{"compound": "Ag₂ScY", "space_group": "P4/mmm", "method": "DFT (r2SCAN)", "Sc–Ag nearest-neighbor distance [Å]": 3.05, "Y–Ag nearest-neighbor distance [Å]": 3.05}
{"compound": "WAlLaO₆", "space_group": "P312", "method": "DFT (r2SCAN)", "cohesive energy with SOC [eV atom⁻¹]": 6.63}
{"compound": "ScK₃P₂", "space_group": "Ibam", "method": "r²SCAN+rVV10", "mean net atomic charge of K from Bader analysis [e]": 0.75, "mean net atomic charge of Sc from Bader analysis [e]": 1.65, "mean net atomic charge of P from Bader analysis [e]": -1.95}
{"compound": "RhCoSrO₆", "space_group": "P1", "method": "r²SCAN+U", "elastic stiffness constant C45 [GPa]": 0.0, "elastic stiffness constant C46 [GPa]": -17.1, "elastic stiffness constant C56 [GPa]": -0.1}
{"compound": "Zr2Co2Al", "space_group": "P4/mbm", "method": "DFT (r2SCAN)", "maximum ρλ over the transport axes [×10⁻¹⁶ Ω m²]": 19.4}
{"compound": "Ti3NbNi12", "space_group": "P4/mmm", "method": "DFT (r2SCAN)", "intraband plasma frequency [eV]": 2.53, "v_F,rms [×10⁵ m/s]": 1.98, "resistivity–mean free path product (ρλ) [×10⁻¹⁶ Ω m²]": 18.4, "smallest principal plasma frequency [eV]": 1.91, "plasma frequency along the direction where it is highest [eV]": 2.80, "best-axis ρλ [×10⁻¹⁶ Ω m²]": 14.8}
{"compound": "AlCeK₂Si₄O₁₂", "space_group": "C2/c", "method": "r²SCAN+U", "heat of formation [eV atom⁻¹]": -3.19}
{"compound": "Co₈MnSc₃", "space_group": "R3m", "method": "DFT (r2SCAN)", "atomic volume [Å³/atom]": 13.3}